MACE-MPA-0 (machine-learned potential) predicts that Pb3InPd12 (Im-3m) has a bulk modulus of 133 GPa.
r2SCAN gives a (100)-oriented surface of ThGeTe (I4/mmm) (6.3 Å thin film) (remark: doubtful: the cells may differ in a second way, such as a distortion that only some of them made, so their differences needn't come from the stated change) a work function of 4.11 eV.